First-principles data

r2SCAN meta-GGA gives Ga₂ZnCd (No. 136) a hyperbolic window width ΔE of 0.00 eV, a chroma C* of 2, a lightness L* of 90, a CIE a* of 0.00, a b* of -2 and a lowest plasma energy Ep over electric-field directions of 4.65 eV. r2SCAN meta-GGA predicts that Y₆Ca₂SbSe₇ (No. 194) has a hyperbolic window width ΔE of 0.00 eV, a chroma C* of 4, a lightness L* of 50, a CIE a* of 3, a b* of 2 and a lowest plasma energy Ep over electric-field directions of 1.92 eV. r2SCAN meta-GGA gives TaS3 (Pnma) a hyperbolic window width ΔE of 1.41 eV, a chroma C* of 12, a lightness L* of 70, a CIE a* of 0.00, a b* of 12 and a lowest plasma energy Ep over electric-field directions of 1.26 eV. r2SCAN meta-GGA gives WTaSe (No. 129) a hyperbolic window width ΔE of 0.00 eV, a chroma C* of 6, a lightness L* of 76, a CIE a* of 4, a b* of 5 and a lowest plasma energy Ep over electric-field directions of 1.28 eV. r2SCAN meta-GGA gives C15b SnCu₄Mg a hyperbolic window width ΔE of 0.00 eV, a chroma C* of 5, a lightness L* of 89, a CIE a* of -1, a b* of 5 and a lowest plasma energy Ep over electric-field directions of 4.27 eV. r2SCAN meta-GGA gives CdPd₅S (No. 123) a hyperbolic window width ΔE of 0.00 eV, a chroma C* of 2, a lightness L* of 81, a CIE a* of 2, a b* of 2 and a lowest plasma energy Ep over electric-field directions of 3.08 eV. r2SCAN meta-GGA predicts that Al₁₁Cu₅Li₁₆ (No. 216) has a hyperbolic window width ΔE of 0.00 eV, a chroma C* of 24, a lightness L* of 67, a CIE a* of 11, a b* of -21 and a lowest plasma energy Ep over electric-field directions of 4.62 eV. r2SCAN+rVV10 gives Bi₈Se (No. 164) a hyperbolic window width ΔE of 0.00 eV, a chroma C* of 1, a lightness L* of 95, a CIE a* of -1, a b* of 0.0 and a lowest plasma energy Ep over electric-field directions of 6.80 eV. r2SCAN meta-GGA predicts that IrLaBa₃ (No. 123) has a hyperbolic window width ΔE of 0.00 eV, a chroma C* of 6, a lightness L* of 74, a CIE a* of 6, a b* of -2 and a lowest plasma energy Ep over electric-field directions of 1.79 eV. r2SCAN meta-GGA predicts that Ga₅Co₆Fe (No. 65) has a hyperbolic window width ΔE of 0.00 eV, a chroma C* of 3, a lightness L* of 79, a CIE a* of -1, a b* of 3 and a lowest plasma energy Ep over electric-field directions of 1.28 eV. r2SCAN+rVV10 gives Ta₅As₄ (No. 87) a hyperbolic window width ΔE of 0.00 eV, a chroma C* of 3, a lightness L* of 75, a CIE a* of 0.00, a b* of 3 and a lowest plasma energy Ep over electric-field directions of 2.31 eV. r2SCAN meta-GGA gives RhSm₂Ca₅ (No. 166) a hyperbolic window width ΔE of 0.00 eV, a chroma C* of 11, a lightness L* of 78, a CIE a* of 3, a b* of 11 and a lowest plasma energy Ep over electric-field directions of 3.01 eV. r2SCAN meta-GGA gives PbIn (No. 109) a hyperbolic window width ΔE of 0.00 eV, a chroma C* of 2, a lightness L* of 93, a CIE a* of -1, a b* of -1 and a lowest plasma energy Ep over electric-field directions of 6.15 eV. r2SCAN meta-GGA predicts that Ta₃AlN₄ (No. 221) has a hyperbolic window width ΔE of 0.00 eV, a chroma C* of 4, a lightness L* of 97, a CIE a* of -1, a b* of 4 and a lowest plasma energy Ep over electric-field directions of 8.96 eV. r2SCAN meta-GGA gives Nd₃GeS₂ (No. 71) a hyperbolic window width ΔE of 0.00 eV, a chroma C* of 2, a lightness L* of 63, a CIE a* of 2, a b* of 0.0 and a lowest plasma energy Ep over electric-field directions of 3.74 eV. r2SCAN meta-GGA gives CoMgLa (No. 63) a hyperbolic window width ΔE of 0.00 eV, a chroma C* of 4, a lightness L* of 84, a CIE a* of -3, a b* of 3 and a lowest plasma energy Ep over electric-field directions of 1.74 eV. r2SCAN+rVV10 gives PtTe4 (C2/m) a hyperbolic window width ΔE of 0.00 eV, a chroma C* of 2, a lightness L* of 92, a CIE a* of 0.00, a b* of 2 and a lowest plasma energy Ep over electric-field directions of 5.76 eV. r2SCAN meta-GGA predicts that HfScN₂ (No. 194) has a hyperbolic window width ΔE of 0.00 eV, a chroma C* of 31, a lightness L* of 63, a CIE a* of 11, a b* of 29 and a lowest plasma energy Ep over electric-field directions of 3.92 eV. r2SCAN meta-GGA predicts that Al₄Cu (No. 65) has a hyperbolic window width ΔE of 0.00 eV, a chroma C* of 3, a lightness L* of 90, a CIE a* of 0.00, a b* of -3 and a lowest plasma energy Ep over electric-field directions of 7.70 eV. r2SCAN meta-GGA predicts that Cd₂Sc (No. 180) has a hyperbolic window width ΔE of 0.00 eV, a chroma C* of 6, a lightness L* of 82, a CIE a* of 3, a b* of 6 and a lowest plasma energy Ep over electric-field directions of 3.11 eV. r2SCAN meta-GGA predicts that HgLi₂ (No. 180) has a hyperbolic window width ΔE of 0.00 eV, a chroma C* of 9, a lightness L* of 91, a CIE a* of -2, a b* of 8 and a lowest plasma energy Ep over electric-field directions of 5.18 eV. r2SCAN meta-GGA predicts that Cu₂DyP₂ (No. 164) has a hyperbolic window width ΔE of 0.00 eV, a chroma C* of 1, a lightness L* of 62, a CIE a* of -1, a b* of 1 and a lowest plasma energy Ep over electric-field directions of 4.83 eV. r2SCAN+rVV10 predicts that CuGeAsTe (No. 14) has a hyperbolic window width ΔE of 1.17 eV, a chroma C* of 5, a lightness L* of 63, a CIE a* of -2, a b* of -4 and a lowest plasma energy Ep over electric-field directions of 0.21 eV. r2SCAN meta-GGA predicts that Bi₃Ca₂Na₂ (No. 199) has a hyperbolic window width ΔE of 0.00 eV, a chroma C* of 24, a lightness L* of 55, a CIE a* of 24, a b* of -4 and a lowest plasma energy Ep over electric-field directions of 1.86 eV.